a mean-field microkinetic model on RPBE//rev-vdW-DF2 (worse than guessing on published processes) run on three-reactant thermal ALD of rhodium on the Rh(100) facet, with a [RhCl(CO)2]2 dose, then an O3 dose, then a H2 dose, doses: 10 Pa for 2 s then 100 Pa for 10 s then 100 Pa for 10 s, with 5 s purges (remark: this model missed its lab check; the model has no sink for the precursor's carbon, so any that stays limits growth; saturation is unsure, as dense layers rebuild the surface; self-limited growth) finished: net areal density of Rh atoms added per cycle at 100 °C = 6.9 atoms/nm²